First-principles data

crystal	system	functional	remark	saturated surface coverage, with filling stopped when sites run out or the energy gain per further molecule is more than 0.6 eV below that of the first [molecules per nm²]
a-SiO2 with a surface OH coverage of 4.1 per nm²	inhibitor layer of HCOOH (bound by HCOOH + OH* → CHO2* + H2O), 1.45 nm² surface unit cell	ωB97M-V//r²SCAN+rVV10	r2SCAN+rVV10 missed its lab check on layers' densities and losses; one patch of a glass that a learned potential made; the full layer is unfavourable at 200 °C and 100 Pa; the slab has a lower form	4.1